DFT results

r2SCAN predicts that a N antisite on the B site adjacent to Al replacing B in h-boron nitride (using measured cell parameters, net charge +2) has a Bader charge on a single N atom at 2.4 Å from the defect centre of -2.24 e, a Bader charge on a single N atom at 2.8 Å from the defect centre of -2.31 e, a Bader charge on a single N atom at 3.0 Å from the defect centre of -1.15 e, a mean Bader charge per atom for 2 B atoms lying 3.1 Å from the defect center of 2.23 e, a Bader charge on a single B atom at 3.4 Å from the defect centre of 2.23 e and a mean Bader charge per atom for 2 B atoms lying 3.7 Å from the defect center of 2.21 e.
r2SCAN on r2SCAN+rVV10 geometries predicts that an N atom (bonded to 3 H, and to Ti of the surface) of intact adsorbed NH3 on hydroxylated anatase TiO2(001) at a terminal OH coverage of 4.7 nm⁻² (surface concentration Γ = 0.78 nm⁻²) (remark: the real surface's full reconstruction is left out; at best metastable, as a reacted form is lower) has a Q_Bader of N (ground state) of -1.22 e, an atoms-in-molecules (AIM) charge on N with the core vacancy present and its charge counted of -1.27 e and a change in adsorbate Bader electron population from the ground state to the core-hole state (overestimates electron transfer) of 0.18.
r2SCAN on r2SCAN+rVV10 geometries gives a surface N atom (bonded to 5 Ti, and to Ni of the adsorbate; 0.1 Å below the adsorbate-free surface's top heavy atom) beside reacted NiCp2 (split into C5H5Ni (on N) and C5H5 (on Ti)) on bare TiN(100) (coverage 0.86 per nm²) (remark: other products may be lower) a Q_Bader of N (ground state) of -1.68 e and an atoms-in-molecules (AIM) charge on N with the core vacancy present and its charge counted of -1.43 e.
r2SCAN on r2SCAN+rVV10 geometries gives a surface N atom (bonded to 2 Si, and to C of the adsorbate; 0.2 Å below the adsorbate-free surface's top heavy atom) beside reacted octafluorocyclobutane (split into C4F5 (on N and Si) and 3 × F (on Si)) on pristine β-Si3N4(0001) (surface concentration Γ = 0.67 nm⁻²) (remark: the surface is metastable, as it has a lower form; other products may be lower) a Q_Bader of N (ground state) of -1.84 e and an atoms-in-molecules (AIM) charge on N with the core vacancy present and its charge counted of -1.49 e.
r2SCAN predicts that an interstitial N atom adjacent to Nb replacing Hf in monoclinic hafnia (P21/c) (charge +2, atom: N with 2 O at 1.44 to 1.49 Å, 1 Nb at 2.07 Å and 1 Hf at 2.60 Å, part of the defect) has a QTAIM atomic charge of N in the ground state of -0.07 e.
r2SCAN predicts that P replacing N adjacent to Be replacing Ga in wurtzite gallium nitride (charge +1, atom: N with 1 Be at 1.73 Å, 1 P at 1.89 Å and 2 Ga at 2.04 to 2.05 Å, 1.7 Å from the defect) has a QTAIM atomic charge of N in the ground state of -1.73 e and a defect-induced change in the Bader charge on nitrogen of -0.12 e.
r2SCAN on r2SCAN+rVV10 geometries gives an N atom (bonded to 2 C and W, and to Al of the surface) of intact adsorbed W(NtBu)2(NMe2)2 on am-Al2O3 with a surface OH concentration of 7.2 per nm² (surface concentration Γ = 0.45 nm⁻²) (remark: one small patch, and a learned potential made the glass; the surface is metastable, as it has a lower form; at best metastable, as a reacted form is lower) a Q_Bader of N (ground state) of -1.36 e, an atoms-in-molecules (AIM) charge on N with the core vacancy present and its charge counted of -1.25 e and a change in adsorbate Bader electron population from the ground state to the core-hole state (overestimates electron transfer) of 0.13.
r2SCAN on r2SCAN+rVV10 geometries gives an N atom (bonded to 2 C and Hf, and to Si of the surface; one of 2 alike) of intact adsorbed Hf(NEtMe)4 on clean Si(100)-p(2×2) with buckled dimers (surface concentration Γ = 0.42 nm⁻²) a Q_Bader of N (ground state) of -1.49 e, an atoms-in-molecules (AIM) charge on N with the core vacancy present and its charge counted of -1.32 e and a change in adsorbate Bader electron population from the ground state to the core-hole state (overestimates electron transfer) of 0.25.